DFT results

| Crystal | Space group | Case | Method | Remark | Result |
|---|---|---|---|---|---|
| V₂Nb₄C₃ | C2/m | - | r2SCAN | - | density of states within about 0.2 eV of the Fermi level 0.430 states/eV per atom |
| (101̄0) NiMnTe₂ surface | P3̄m1 | 13.9 Å thick film | MS2 | doubtful: it includes the strain energy of another functional's geometry | surface energy 0.45 J/m² |